* P-4m2 Si3Ge(210) [diamond structure (310)] on a P63/mmc SrAgP(10-12) substrate: r2SCAN+rVV10 with HSE06 band edges VBO (film relative to the substrate) -0.45 eV, CBO (film relative to the substrate) -0.57 eV
* Cmcm Ta3N5(001) on P-3m1 La2O3(0001): r2SCAN+rVV10 with HSE06 band edges VBO (film relative to the substrate) 1.10 eV, CBO (film relative to the substrate) -1.94 eV